CuZnInO3 (P3m1); r2SCAN+D3(BJ); V/N 11.1 Å3/atom
Ga4AlBAs6 (P3m1), -2% biaxial strain in the (11-20) plane; DFT-r2SCAN; V/N 20.7 Å3/atom